SiO2 on (001)-oriented Si (structure model 2), Si dangling bond (backed by three Si, a centre of the Pb family) near the interface, 1.2 Å into the Si from interface 2, total charge 0, reaction: Si-H + HF → Si-F + H2 / DFT-HSE06 (remark: one path at one site in one model; the products have a lower arrangement; not checked against measurements) / energy of the final state relative to the neutral passivated site alone and HF in the gas -0.10 eV